Calculated properties

| formula | space group | case | functional | remark | result |
|---|---|---|---|---|---|
| WRu5 | - | slab cut parallel to the (10-10) plane, about 8 Å thick ({11-20} on the underlying hexagonal axes), with Cu for the outermost Ru | PBEsol | - | work function 5.04 eV |
| Ti2C | Fd-3m | - | PBEsol | - | density of states within about 0.4 eV of the Fermi level 0.523 states/eV per atom |
| Cs2SnZn2Te4 | #12 | (010) facet, 9.0 Å film | N12-SX | - | calculated band gap 1.74 eV |
| Bi2PoSe2 | #160 | 2D slab, 2 layers | HISS | - | calculated smallest direct gap 0.642 eV; hole mass (harmonic mean over directions) 0.685 m_e |
| Ti2PtPdGe2 | #6 | neutral point defect Pd_{Pt} (site 3 of 4), 48-atom cell | r2SCAN | - | mean outward shift of the defect site's first shell of neighbours -0.009 Å; largest shift of a host atom 0.013 Å |
| Ca2Sb2O2Se3 | C2/m | - | SCAN | - | volume 21.9 Å³ per atom |
| GaAl3P2As2 | #156 | - | PBEsol | - | volume 21.6 Å³ per atom |
| In8PAs7 | #160 | - | r2SCAN | - | lattice constant a 4.301 Å; lattice constant c 84.27 Å |
| Cu2HgSnTe4 | #121 | point defect Ru_{Cu}, 1 in 8 | r2SCAN | - | lattice constant a 6.293 Å; lattice constant c 12.30 Å; mean distance from the doped site to its 4 nearest neighbours 2.542 Å; change in volume per atom 0.505 % |
| Pt3Al | I4/mcm | - | PBEsol | - | density of states within about 0.4 eV of the Fermi level 0.514 states/eV per atom |
| orthorhombic YTiO3 | - | point defect W_{Ti}, 1 in 8 | WC | doubtful: it includes the strain energy of another functional's geometry | substitution energy 5.04 eV |
| Ta16Ru2C9 | #12 | close pair | PBEsol | - | density of states within about 0.4 eV of the Fermi level 0.422 states/eV per atom; interaction energy of the pair (negative for attraction) 0.252 eV |